Computed values

compound, system, method, remark, result
bare Ru(0001), "C atom (in C9H10O3Ru; bonded to O, and to 3 Ru of the surface) of reacted tricarbonyl(2,3-dimethylbutadiene)ruthenium (split into C8H10O2Ru (on Ru) and CO (on Ru)), coverage 0.99 per nm²", PBEsol ΔSCF on r2SCAN+rVV10 geometries, not checked against measurements; other products may be lower, C 1s core-level shift (work function of the adsorbate-free surface added) with respect to C bound to O and Ru in gaseous Ru(dmbd)(CO)3 -2.83 eV
"dried amorphous SiO2, with strained, exposed Si and 1.4 free OH per nm²", "C atom (in C8H11O2Si; bonded to H and 2 C; one of 5 alike) of reacted SiPh(OMe)3 (split into C8H11O2Si (on O) and CH3O (on Si)), coverage 0.69 per nm²", HSE06 ΔSCF on r2SCAN+rVV10 geometries, "not checked against measurements; one small patch, and a learned potential made the glass; the surface is metastable, as it has a lower form; other products may be lower", "core-level C 1s binding-energy shift (relative to C bonded to H and 2 C in gaseous SiPh(OMe)3, 1.39 and 1.39 Å from its heavy neighbours) -0.60 eV"
bare Ir(111), "C atom (bonded to 3 H, and to Ir of the surface) of intact adsorbed CH3, coverage 0.98 per nm²", PBEsol ΔSCF on r2SCAN+rVV10 geometries, not checked against measurements, work-function-corrected C 1s binding energy shift vs. C with 4 bonded H neighbours in CH4 vapour (Φ of the adsorbate-free surface added) -2.55 eV
"Si(100)-(2×1), with one OH and one H on each dimer, and every OH on the same side of the row", "C atom (bonded to 3 H and O; one of 4 alike) of intact adsorbed Hf(OMe)4, coverage 0.85 per nm²", r2SCAN ΔSCF on r2SCAN+rVV10 geometries, not checked against measurements, C 1s binding energy shift relative to C bonded to 3 H and O in gas-phase Hf(OMe)4 -1.14 eV; initial-state part of the C 1s shift (relative to C bonded to 3 H and O in gaseous Hf(OMe)4) 0.18 eV; final-state (screening) part of the C 1s shift (relative to C bonded to 3 H and O in gaseous Hf(OMe)4) -1.32 eV